First-principles data

the reaction CH3OH* → CH2OH* + H* on Rh(211)
functional: rev-vdW-DF2
remark: this method missed its lab check
activation energy (Ea) relative to the adsorbed reactant state: 0.46 eV
ETS relative to the gas-phase reactant: -0.36 eV

CH2CHCC(a) → CHCHCC(a) + H(a) on the Mo(321) facet
functional: optB88-vdW//rev-vdW-DF2
remark: the same calculation in rev-vdW-DF2 missed its lab check
activation energy (Ea) relative to the adsorbed reactant state: 0.60 eV

the reaction CC(O)O* → CO2* + C* on Ru(10-15)
functional: RPBE//rev-vdW-DF2
activation energy (Ea) relative to the adsorbed reactant state: 0.98 eV

elementary step SiCl2CH3* → CH3* + SiCl2* over the Si termination of C49-TiSi2(021) indexed with a < c < b
functional: rev-vdW-DF2
remark: this method missed its lab check
activation energy (Ea) relative to the adsorbed reactant state: 1.26 eV

dissociation of adsorbed SiBr3N(CH3)2 into adsorbed N(CH3)2 and SiBr3 on Si-terminated hexagonal MoSi2(10-11)
functional: optB88-vdW//rev-vdW-DF2
remark: the same calculation in rev-vdW-DF2 missed its lab check; a lower path, on which other bonds change too, may exist
activation energy (Ea) relative to the adsorbed reactant state: 1.42 eV
ETS relative to the gas-phase reactant: 0.54 eV

the reaction SiHOC(CH3)(CHC(CH3)(O))* → acac* + SiH* on Ni/Si-terminated NiSi(010) (axes b < a < c), acac: acetylacetonate
functional: optB88-vdW//rev-vdW-DF2
remark: the same calculation in rev-vdW-DF2 missed its lab check
activation energy (Ea) relative to the adsorbed reactant state: 0.07 eV